DFT results

r2SCAN+SOC gives tetragonal RhCu4Zn5(110) surface (#123) (4.2 Å slab) (remark: doubtful: it includes the strain energy of another functional's geometry) an E_surf of 1.37 J m-2. DFT-LDA gives the (100) surface of ScZn2Ga2 (I4/mmm) (3.9 Å film) (remark: doubtful: it includes the strain energy of another functional's geometry) an E_surf of 1.34 J m-2. DFT (PBEsol) predicts that the (110) surface of Ti2Ni2AlBi (I-42d) (4.1 Å film) has an E_surf of 1.75 J m-2. r2SCAN+rVV10 gives tetragonal WNi3Zn2(110) surface (#123) (11.3 Å slab) an E_surf of 2.62 J m-2.